According to DFT-r2SCAN, ThUO2N2 (space group R-3m, no. 166) has a volume of 13.4 Å³ per atom.
At the DFT-r2SCAN level, Na2CaGe (space group Pmmn, no. 59) shows a volume of 26.4 Å³ per atom.
According to DFT-PBEsol, LaSbCN2 (space group P21/m, no. 11) has a volume of 18.3 Å³ per atom.
At the DFT-r2SCAN level, HoAgSe2 (space group I41md, no. 109) shows a volume of 24.4 Å³ per atom.